HSE06 run on antiperovskite Ca3SnO finished: E_form = -1.67 eV atom⁻¹
r2SCAN run on Sr2H3Br in P-3m1, trigonal finished: E_form = -1.13 eV atom⁻¹
r2SCAN+rVV10 run on CaPb2TeO6 in P21/c, monoclinic finished: E_form = -1.79 eV atom⁻¹
r2SCAN+rVV10 run on monoclinic copper(II) fluoride finished: E_form = -1.85 eV atom⁻¹ [lab value: formation enthalpy = -538.9 kJ/mol (monoclinic, 298 K)]
r2SCAN run on LuAu2In in Fm-3m, cubic finished: E_form = -0.72 eV atom⁻¹
r2SCAN run on Hf3Zr3NiTe2 in I4mm, tetragonal finished: E_form = -0.37 eV atom⁻¹
r2SCAN run on BaPb(CO3)2 in Pm finished: E_form = -1.95 eV atom⁻¹
r2SCAN run on Li2RuSi in R-3m, rhombohedral finished: E_form = -0.45 eV atom⁻¹
r2SCAN+rVV10 run on Sc2GaC in P63/mmc finished: E_form = -0.64 eV atom⁻¹
r2SCAN+rVV10 run on Li2Rh3PdBi3 in P63/mcm, hexagonal finished: E_form = -0.27 eV atom⁻¹
r2SCAN run on RbScO2 in R-3m, rhombohedral finished: E_form = -2.93 eV atom⁻¹
r2SCAN run on SmO(OH) in P21, monoclinic finished: E_form = -2.80 eV atom⁻¹
PBE run on Ba2GaH6(BH4) in R3m, rhombohedral finished: E_form = -0.32 eV atom⁻¹
r2SCAN run on Sr4Ga5Al3O16 in P1, triclinic finished: E_form = -2.78 eV atom⁻¹
HSE06 run on LiBaP in P63/mmc, hexagonal finished: E_form = -1.05 eV atom⁻¹
r2SCAN run on Ca2Ga2I in P63/mmc, hexagonal finished: E_form = -0.98 eV atom⁻¹
PBE run on ThBeB in P-6m2, hexagonal finished: E_form = -0.20 eV atom⁻¹
PBE run on TiV3Mn4As4 in P-43m, cubic finished: E_form = -0.23 eV atom⁻¹
PBEsol run on ScIr2Al in Fm-3m, cubic finished: E_form = -0.99 eV atom⁻¹
r2SCAN+rVV10 run on Sr3SnI8 in R-3m, rhombohedral finished: E_form = -1.57 eV atom⁻¹
r2SCAN+rVV10 run on cubic perovskite CsCaCl3 in Pm-3m finished: E_form = -2.69 eV atom⁻¹
r2SCAN+rVV10 run on RbHgBr3 in R-3c finished: E_form = -1.12 eV atom⁻¹
PBE run on Ba2CaAu2 in Immm, orthorhombic finished: E_form = -0.62 eV atom⁻¹
r2SCAN run on Sc3TaC2 in R-3m finished: E_form = -0.61 eV atom⁻¹